Simulation summary

We ran DD-RSH-CAM on substitutional Pd on the Y site in yttrium aluminum garnet (Y3Al5O12) (remark: this charge state isn't settled) and found that its minimum Pd–O interatomic distance in charge state +3 is 1.90 Å and its off-centre displacement of the Pd atom at charge +3 is 0.57 Å.

When substitutional Pd on the W site in monoclinic WO3 (P2_1/c, monoclinic) is calculated with r2SCAN, the minimum Pd–O interatomic distance in charge state +1 is 1.89 Å, the off-centre displacement of the Pd atom at charge +1 is 0.45 Å, the minimum Pd–O interatomic distance in charge state -1 is 1.91 Å, the off-centre displacement of the Pd atom at charge -1 is 0.24 Å, the minimum Pd–O interatomic distance in charge state -2 is 1.93 Å and the off-centre displacement of the Pd atom at charge -2 is 0.18 Å.

When substitutional Pd on the Zn site in tetragonal Zn2SnO4 (P4_122, tetragonal) (lattice site of multiplicity 4 and Wyckoff letter a, bonded to 6 O, bond lengths averaging 2.13 Å) is calculated with HSE06, the minimum Pd–O interatomic distance in charge state +2 is 1.99 Å, the off-centre displacement of the Pd atom at charge +2 is 0.12 Å, the minimum Pd–O interatomic distance in charge state +1 is 2.03 Å, the off-centre displacement of the Pd atom at charge +1 is 0.11 Å, the minimum Pd–O interatomic distance in charge state 0 is 2.06 Å and the off-centre displacement of the Pd atom at charge 0 is 0.12 Å.

We ran DD-RSH-CAM on substitutional Pd on the Zr site in HfZrO4 (P-1, triclinic) (ordered phase of the alloy) and found that its minimum Pd–O interatomic distance in charge state 0 is 1.91 Å, its off-centre displacement of the Pd atom at charge 0 is 0.30 Å, its minimum Pd–O interatomic distance in charge state -1 is 1.95 Å, its off-centre displacement of the Pd atom at charge -1 is 0.30 Å, its minimum Pd–O interatomic distance in charge state -2 is 1.96 Å and its off-centre displacement of the Pd atom at charge -2 is 0.79 Å.